DFT results

| crystal | case | functional | remark | result |
|---|---|---|---|---|
| F-terminated Si(100)-(2×1) (one F per dimer atom) | band of the Si-F stretch of F bonded to Si (8 modes per cell), A_cell = 1.2 nm² | r²SCAN+rVV10 | - | min. harmonic freq. in the band 850 1/cm; max. harmonic freq. in the band 903 1/cm; band position in the harmonic approximation with the electric vector perpendicular to the surface 903 1/cm; harmonic wavenumber ν̃ probed by an in-plane electric field 862 1/cm |
| α-cristobalite SiO2(101) with 4.9 single silanols per nm² | band of the bend of OH bonded to Si (mixed with the motion of the slab's own bonds; Si-O stretch of OH bonded to Si; 2 modes per cell) at the reacting site before the step O-H* + RuCp2 → O-Ru(C5H5)* + CpH, 1.6 nm² cell | r²SCAN+rVV10 | such values missed their lab check in r2SCAN+rVV10 | min. harmonic freq. in the band 957 1/cm; max. harmonic freq. in the band 983 1/cm |
| hydroxyl-terminated monoclinic HfO2(-111) with 2.3 terminal and 2.3 bridged OH per nm² | band of the bend of OH bonded to two Hf (mixed with the skeletal bend at OH bonded to two Hf; symmetric Hf-O stretch of OH bonded to two Hf; the 5th highest in wavenumber of 5 such; 2 modes per cell) at the reacting site after the step O-H* + HfBr4 → O-HfBr3* + HBr, A_cell = 1.3 nm² | r²SCAN+rVV10 | such values missed their lab check in r2SCAN+rVV10; the product may have lower forms; less sure, as it couples to atoms that were held | min. harmonic freq. in the band 487 1/cm; max. harmonic freq. in the band 491 1/cm |
| Si0.5Ge0.5(100)-(2×1), with one H on each dimer atom | band of the antisymmetric deformation of CH3 bonded to Si (6 modes per cell) at the reacting site after the step Si-H* + SiMe3(NMe2) → Si-SiMe3* + HNMe2, 1.2 nm² cell | r²SCAN+rVV10 | one random arrangement of the alloy; the product may have lower forms | min. harmonic freq. in the band 1427 1/cm; max. harmonic freq. in the band 1450 1/cm; band position in the harmonic approximation with the electric vector perpendicular to the surface 1435 1/cm; harmonic wavenumber ν̃ probed by an in-plane electric field 1440 1/cm |
| β-Si3N4(0001) functionalized with NH2 at 6.0/nm² and NH at 6.0/nm² | band of the Si-N stretch of NH2 bonded to Hf and Si (mixed with the motion of the slab's own bonds; 4 modes per cell) at the reacting site after the step N-HfCl3* + NH3 → N-HfCl2(NH2)* + HCl (earlier: HfCl4 binds at N-H and loses Cl as HCl), A_cell = 1.5 nm² | r²SCAN+rVV10 | such values missed their lab check in r2SCAN+rVV10; the product may have lower forms; less sure, as it couples to atoms that were held | min. harmonic freq. in the band 764 1/cm; max. harmonic freq. in the band 842 1/cm; band position in the harmonic approximation with the electric vector perpendicular to the surface 829 1/cm; harmonic wavenumber ν̃ probed by an in-plane electric field 796 1/cm |
| Ge (001) (2×1 phase, H-capped elsewhere) | band of the antisymmetric deformation of SiH3 bonded to Ge (4 modes per cell) at the reacting site after the step Si2H6(g) → SiH3* + SiH3* (at the two atoms of one dimer (bare Ge and bare Ge)), A_cell = 2.6 nm² | r²SCAN+rVV10 | the product may have lower forms | min. harmonic freq. in the band 935 1/cm; max. harmonic freq. in the band 941 1/cm |
| AlN(10-10), with one NH2 on each top Al and one H on each top N | band of the umbrella of CH3 bonded to Si (3 modes per cell) at the reacting site after the step N-H* + SiMe3(NMe2) → N-SiMe3* + HNMe2, 0.9 nm² cell | r²SCAN+rVV10 | the product may have lower forms | min. harmonic freq. in the band 1260 1/cm; max. harmonic freq. in the band 1271 1/cm |
| Mo(110), with half a layer of O in threefold hollows (2×1) | band of the antisymmetric Mo-O stretch of O bonded to three Mo (the lower in wavenumber of 2 such; 8 modes per cell), A_cell = 1.1 nm² | r²SCAN+rVV10 | such values missed their lab check in r2SCAN+rVV10 | min. harmonic freq. in the band 374 1/cm; max. harmonic freq. in the band 399 1/cm |
| hydroxylated α-Al2O3(0001) (15.3 bridging OH/nm²) | band of the umbrella of CH3 bonded to Si (3 modes per cell) at the reacting site after the step O-H* + SiMe3Cl → O-SiMe3* + HCl, A_cell = 1.4 nm² | r²SCAN+rVV10 | such values missed their lab check in r2SCAN+rVV10; the product may have lower forms | min. harmonic freq. in the band 1233 1/cm; max. harmonic freq. in the band 1259 1/cm; band position in the harmonic approximation with the electric vector perpendicular to the surface 1255 1/cm; harmonic wavenumber ν̃ probed by an in-plane electric field 1243 1/cm |